DFT results

| crystal | symmetry | system | method | remark | result |
|---|---|---|---|---|---|
| m-HfO2 | - | interstitial Cu neighboring Ba on the Hf site, charge 0, spin 1/2, about C1 symmetry, nucleus: Hf with 7 O at 2.05 to 2.30 Å, 3.8 Å from the atom with the most spin | r2SCAN on HSE06 geometries | - | local spin population from Voronoi analysis 0.004 electrons |
| diamond (C) | - | substitutional O atom neighboring a substitutional Ge atom, charge -1, spin 1/2, about C1 symmetry, nucleus: C with 4 C at 1.48 to 1.56 Å, 1.48 Å from the atom with the most spin | r2SCAN on HSE06 geometries | - | local spin population from Voronoi analysis -0.002 electrons |
| wurtzite AlN | P63mc | Ag on Al's site, charge +1, spin 3/2, about C3v symmetry, nucleus: Ag with 4 N at 2.12 to 2.13 Å, part of the defect and with the most spin | r2SCAN on HSE06 geometries | - | local spin population from Voronoi analysis 0.581 electrons |
| Si | - | interstitial Re, charge 0, spin 1/2, about D2 symmetry, nucleus: Si with 4 Si at 2.35 to 2.36 Å, 4.5 Å from the atom with the most spin, mean of 4 alike, the lower in axial coupling's size of 2 such | PBEsol on HSE06 geometries | not a gapped ground state in this method | local spin population from Voronoi analysis 0.007 electrons |
| HfZrO4 | Pc | Ta on Hf's site next to interstitial H, polar orthorhombic phase, Hf and Zr in alternate (001) planes, charge +1, spin 1/2, about C1 symmetry, nucleus: Zr with 7 O at 2.04 to 2.25 Å, 3.46 Å from the atom with the most spin | r2SCAN on HSE06 geometries | this charge is never the stable one | local spin population from Voronoi analysis 0.013 electrons |
| C-type Y2O3 | - | Fe on the Y site, charge -2, spin 3/2, on the Y site with 6 O at a mean 2.28 Å, about C1 symmetry, nucleus: O with 4 Y at 2.22 to 2.29 Å, 3.72 Å from the atom with the most spin | r2SCAN on HSE06 geometries | - | local spin population from Voronoi analysis -0.039 electrons |
| Ge | - | substitutional Mo atom, at the measured lattice, charge 0, spin 1, about Td symmetry, nucleus: Ge with 3 Ge at 2.45 Å and 1 Mo at 2.49 Å, 2.49 Å from the atom with the most spin, mean of 4 alike | PBEsol on HSE06 geometries | - | local spin population from Voronoi analysis 0.011 electrons |
| alpha-quartz SiO2 | P3221 | C on O's site next to S on O's site, charge +1, spin 1/2, about C1 symmetry, nucleus: Si with 3 O at 1.60 to 1.64 Å and 1 C at 1.86 Å, 1.86 Å from the atom with the most spin | PBEsol on HSE06 geometries | - | local spin population from Voronoi analysis 0.017 electrons |
| GaAs | - | Ir on the Ga site, charge +1, spin 1/2, about C3v symmetry, nucleus: Ga with 4 As at 2.45 to 2.46 Å, 7.97 Å from the atom with the most spin, mean of 3 alike | DD-PBE0 on HSE06 geometries | sensitive to the k-mesh | local spin population from Voronoi analysis 0.006 electrons |
| 3C-SiC | F-43m | W on Si's site, 3C polytype, charge +1, spin 1/2, about D2d symmetry, nucleus: Si with 4 C at 1.88 to 1.89 Å, 4.36 Å from the atom with the most spin, mean of 4 alike | PBEsol on HSE06 geometries | not a gapped ground state in this method | local spin population from Voronoi analysis 0.002 electrons |
| hexagonal La2O3 | - | Zn on the La site, charge +1, spin 1, about Cs symmetry, nucleus: La with 7 O at 2.30 to 2.70 Å, 2.7 Å from the atom with the most spin, mean of 2 alike | PBEsol on HSE06 geometries | a lower, rearranged state exists | local spin population from Voronoi analysis 0.010 electrons |
| GaN | - | Sc on the Ga site neighboring Fe on the Ga site, charge +1, spin 2, about C1 symmetry, nucleus: Sc with 4 N at 2.04 to 2.13 Å, part of the defect, 3.2 Å from the atom with the most spin | HSE06 hybrid DFT | - | local spin population from Voronoi analysis 0.002 electrons; spin-up minus spin-down s occupation in the atom's PAW sphere 0.001 electrons; l = 1 component of the spin population in the atom's PAW sphere -0.001 electrons; d-orbital spin population in the atom's PAW sphere 0.001 electrons |
| zinc-blende InP | F-43m | Ge on P's site, charge 0, spin 1/2, about C1 symmetry, nucleus: P with 4 In at 2.56 to 2.59 Å, 4.11 Å from the atom with the most spin | PBEsol on HSE06 geometries | sensitive to the k-mesh | local spin population from Voronoi analysis 0.059 electrons |
| Si2N2O | Cmc21 | Cr on the Si site, charge 0, spin 1, about C1 symmetry, nucleus: Si with 1 O at 1.62 Å and 3 N at 1.71 to 1.73 Å, 3.14 Å from the atom with the most spin | r2SCAN on HSE06 geometries | - | local spin population from Voronoi analysis 0.009 electrons |
| β-Si3N4 | - | Ti on the Si site neighboring B on the Si site, charge 0, spin 1/2, about Cs symmetry, nucleus: Si with 4 N at 1.73 to 1.76 Å, 3.21 Å from the atom with the most spin, mean of 2 alike | r2SCAN on HSE06 geometries | - | local spin population from Voronoi analysis 0.000 electrons |
| monoclinic ZrO2 | P21/c | Ta on the Zr site neighboring Sr on the Zr site, charge 0, spin 1/2, about C1 symmetry, nucleus: Ta with 7 O at 1.86 to 2.26 Å, part of the defect, 3.92 Å from the atom with the most spin | HSE06 hybrid DFT | this charge is never the stable one | local spin population from Voronoi analysis 0.000 electrons |
| zircon-type ZrSiO4 | - | O vacancy neighboring F on the O site, charge -2, spin 1/2, about Cs symmetry, nucleus: Si with 2 O at 1.73 Å and 1 Zr at 2.52 Å, 2.52 Å from the atom with the most spin | r2SCAN on HSE06 geometries | - | local spin population from Voronoi analysis 0.186 electrons |
| GaP | - | interstitial H neighboring Zn on the Ga site, charge -1, spin 1/2, about Cs symmetry, nucleus: Ga with 4 P at 2.36 Å, 3.89 Å from the atom with the most spin | HSE06 hybrid DFT | this charge is never the stable one | local spin population from Voronoi analysis 0.020 electrons; spin-up minus spin-down s occupation in the atom's PAW sphere 0.006 electrons; l = 1 component of the spin population in the atom's PAW sphere 0.008 electrons; d-orbital spin population in the atom's PAW sphere 0.003 electrons |
| α-Al2O3 | - | interstitial H neighboring Hf on the Al site, charge -1, spin 1/2, about C1 symmetry, nucleus: O with 3 Al at 1.81 to 1.91 Å and 1 Hf at 2.09 Å, 2.09 Å from the atom with the most spin | r2SCAN on HSE06 geometries | - | local spin population from Voronoi analysis 0.059 electrons |
| bixbyite In2O3 | - | In vacancy neighboring Zr on the In site, charge -1, spin 1/2, on the In site with 6 O at a mean 2.18 Å and the In site with 6 O at a mean 2.19 Å, about C1 symmetry, nucleus: In with 6 O at 2.10 to 2.27 Å, 2.22 Å from the atom with the most spin | HSE06 hybrid DFT | this charge is never the stable one | local spin population from Voronoi analysis -0.006 electrons; spin-up minus spin-down s occupation in the atom's PAW sphere -0.003 electrons; l = 1 component of the spin population in the atom's PAW sphere -0.006 electrons; d-orbital spin population in the atom's PAW sphere -0.001 electrons |
| zircon-type HfSiO4 | - | Zn on the Hf site, charge -1, spin 1/2, about Cs symmetry, nucleus: Si with 4 O at 1.57 to 1.67 Å, 1.67 Å from the atom with the most spin | HSE06 hybrid DFT | this charge is never the stable one | local spin population from Voronoi analysis -0.014 electrons; spin-up minus spin-down s occupation in the atom's PAW sphere -0.003 electrons; l = 1 component of the spin population in the atom's PAW sphere -0.009 electrons; d-orbital spin population in the atom's PAW sphere -0.005 electrons |
| MgO | - | Ni on the Mg site, charge -1, spin 1/2, about D2h symmetry, nucleus: Ni with 6 O at 2.15 to 2.26 Å, part of the defect and with the most spin | r2SCAN on HSE06 geometries | - | local spin population from Voronoi analysis 0.932 electrons |
| tetragonal rutile SnO2 | - | Sb on the Sn site neighboring Al on the Sn site, charge +1, spin 1/2, about C1 symmetry, nucleus: Sn with 6 O at 2.03 to 2.22 Å, 2.22 Å from the atom with the most spin, the lower in isotropic coupling's size of 2 such | DD-PBE0 on HSE06 geometries | - | local spin population from Voronoi analysis -0.006 electrons |
| rutile TiO2 | P42/mnm | Ru on the Ti site, charge +3, spin 1/2, about Cs symmetry, nucleus: Ti with 6 O at 1.84 to 2.11 Å, 3.09 Å from the atom with the most spin, mean of 2 alike | HSE06 hybrid DFT | - | local spin population from Voronoi analysis 0.011 electrons; spin-up minus spin-down s occupation in the atom's PAW sphere 0.002 electrons; l = 1 component of the spin population in the atom's PAW sphere 0.006 electrons; d-orbital spin population in the atom's PAW sphere 0.005 electrons |